Calculations on the ligand transfer F* + BCl3 → Cl* + BFCl2, which hands Cl to a top Zr atom (originally bonded to 6 F; already with 1 Cl in place of as many F) on beta-ZrF$_4$ (100) (1.54 nm² surface cell) with r2SCAN+rVV10 yield a bond distance of the new Cl–Zr bond in the final state of 2.33 Å.